First-principles data

A neutral F_i center in S9 Ta1 Te1 W4 (#160) (simulation box of 45 atoms) was studied in HSE06 (remark: doubtful: the cells may differ in a second way, such as a distortion that only some of them made, so their differences needn't come from the stated change), where its DOS within ~0.4 eV of E_F equals 0.171 states/eV per atom. A (10-11) slab of Ba2 Sr7 (film thickness ~10 Å, {811}-oriented with respect to the parent cubic axes, Eu in place of the outermost Sr) was studied in HSE06 (remark: doubtful: this k-mesh is coarse for a metal), where its work function equals 2.49 eV. The (101) facet of AgAlSe2 (silver aluminum selenide) (#84) (8.6 Å thin film) was studied in HSEsol, where its calculated smallest valence-to-conduction band gap at the same k-point equals 3.502 eV. In experiments on bulk AgAlSe2 (chalcopyrite, I-42d), the band gap is 2.55 eV. The (110) surface of NbNi2Al3 (P4/mmm) (4.0 Å film) was studied in PBEsol, where its DOS within ~0.2 eV of E_F equals 0.623 states/eV per atom. The (110) surface of Y8Al (I4/mmm) (7.4 Å film) was studied in r²SCAN, where its surface energy per unit area equals 1.05 J/m2. A two-dimensional structure of I1 La1 Pt1 (#164) (number of layers: 1) was studied in HSE06+D3, where its calculated E_gap equals 1.53 eV. Within rev-vdW-DF2, Sn2PtS6 (C2/m) is found to have a cell volume per atom of 21.5 Å3/atom. Within HSE06, a sheet of ScAlCl6 (R3) (1 layer) is found to have a calculated E_gap of 5.39 eV. Within mBEEF, an Al3 Rh1 Ru2(10-10) slab (#164) (14.6 Å thin film) is found to have a calculated E_gap of 0.00 eV. Within rVV10, a Ta4 W1(100) slab (#87) (10.9 Å thin film) is found to have a DOS within ~0.2 eV of E_F of 1.050 states/eV per atom. Fe8 S4 Se3 Te1 (#107) was studied in rev-vdW-DF2, where its cell volume per atom equals 17.5 Å3/atom. Within r2SCAN+SOC, an Au_Ag center in Ag1 Ge2 La2 Pd1 (#187) (25% Au substitution) (remark: doubtful) is found to have a DOS within ~0.4 eV of E_F of 0.556 states/eV per atom. Within MS-B86bl, a neutral V_As center (next to 2 Ca, 1 Hf and 3 Y) in As4 Ca1 Hf1 Y2 (#10) (pure-element reservoirs, 32-atom supercell) (remark: doubtful: it includes the strain energy of another functional's geometry) is found to have a defect formation enthalpy ΔH_f of 2.55 eV. Ag3 Au8 In2 (#65) was studied in PBEsol, where its a-axis length equals 7.705 Å, its lattice constant b equals 16.79 Å, its c lattice constant equals 3.916 Å, its volumetric mass density equals 13.96 g cm⁻³, its mean nearest-neighbour distance equals 2.768 Å and its shortest nearest-neighbor distance equals 2.725 Å. Within HSEsol, the (010) surface of CaAuBiSe3 (P21/m) (6.0 Å film) is found to have a calculated smallest valence-to-conduction band gap at the same k-point of 2.656 eV. Within HSE06, a Sn1 Te4 Zr1(110) slab (#74) (11.2 Å thin film) (remark: doubtful: this k-mesh is coarse for a metal) is found to have an electron affinity (EA) of 5.22 eV. Within r²SCAN, a Na_Al center (site 1 of 3) in Al5 Mo1 (#182) (sublattice concentration 1/40) is found to have a ΔE_sub of 2.21 eV. Cd5 Hg1 Te6 (#1) was studied in N12-SX, where its calculated largest eigenvalue gap in the neighborhood of the Fermi level equals 1.107 eV and its calculated HOMO-LUMO gap equals 1.107 eV. an oP10-chromium tetraboride(001) slab (7.1 Å thin film) was studied in LDA, where its work function equals 4.90 eV. Within PET-MAD-S 1.6 (machine-learned potential), a neutral V_Nb center (site 3 of 3) in C6 Nb5 Ti1 (#12) (pure-element reservoirs, 36-atom supercell) is found to have a defect formation enthalpy ΔH_f of 4.89 eV. Within HSE06, an Ir5 Mo1(110) slab (#12) (10.4 Å thin film) is found to have a work function of 5.32 eV. Within r2SCAN+SOC, a neutral V_Si center in Ba2 Pt1 Si1 (#160) (simulation box of 28 atoms) is found to have a DOS within ~0.4 eV of E_F of 0.761 states/eV per atom. A (100) slab of Ga3 Ta5 (t ≈ 10 Å, outermost Ga atoms replaced with Ge) was studied in HSE06, where its DOS within ~0.2 eV of E_F equals 0.483 states/eV per atom. Within SevenNet-0 (machine-learned potential), a neutral As_P center (site 4 of 4) in ordered AlP0.5As0.5 (#160) (pure-element reservoirs, 48-atom supercell) is found to have a defect formation enthalpy ΔH_f of 0.26 eV.